Within PBEsol, monoclinic AgRbBi2S4 [No. 5] (remark: doubtful) is found to have a directional harmonic mean hole mass ⟨1/mh*⟩⁻¹ of 0.714 m_e.
monoclinic CaZn2PBr3 [No. 6] was studied in r²SCAN (remark: doubtful), where its directional harmonic mean hole mass ⟨1/mh*⟩⁻¹ equals 2.382 m_e.
Within TM, tetragonal Cs2SnCl4I2 [No. 139] (remark: doubtful) is found to have a directional harmonic mean hole mass ⟨1/mh*⟩⁻¹ of 1.085 m_e.
Within r2SCAN+D4, MgCdF4 [I41md] (remark: doubtful) is found to have a directional harmonic mean hole mass ⟨1/mh*⟩⁻¹ of 2.450 m_e.
cubic ZnY2O4 [No. 227] was studied in rSCAN, where its directional harmonic mean hole mass ⟨1/mh*⟩⁻¹ equals 1.124 m_e.
trigonal Na2PbSe2 [No. 164] was studied in PBEsol, where its directional harmonic mean hole mass ⟨1/mh*⟩⁻¹ equals 0.778 m_e, its Hill-averaged shear modulus GH equals 17.08 GPa, its polycrystalline Young's modulus (Hill) equals 44.21 GPa, its stiffness matrix element C11 equals 58.51 GPa and its stiffness matrix element C12 equals 26.05 GPa.
Within LDA (VWN), tetragonal Mg4ZnO5 [No. 87] (remark: doubtful) is found to have a directional harmonic mean hole mass ⟨1/mh*⟩⁻¹ of 2.375 m_e.
Within r²SCAN, NaRhSe2 [R3m] is found to have a directional harmonic mean hole mass ⟨1/mh*⟩⁻¹ of 1.620 m_e.
Within PBEsol, CaGa4P4S [R3m] is found to have a directional harmonic mean hole mass ⟨1/mh*⟩⁻¹ of 0.288 m_e.
orthorhombic W3MoSe4Te4 [No. 25] was studied in LDA, where its directional harmonic mean hole mass ⟨1/mh*⟩⁻¹ equals 1.276 m_e.
Within PBEsol, monoclinic Li2ThPbSe4 [No. 10] is found to have a directional harmonic mean hole mass ⟨1/mh*⟩⁻¹ of 0.553 m_e, a Hill-averaged shear modulus GH of 19.86 GPa, a polycrystalline Young's modulus (Hill) of 51.01 GPa, a ν_VRH of 0.284 and a polycrystalline longitudinal sound velocity of 3.178 km s⁻¹.
Within PBEsol, cubic LaFeF6 [No. 225] (remark: doubtful) is found to have a directional harmonic mean hole mass ⟨1/mh*⟩⁻¹ of 1.377 m_e.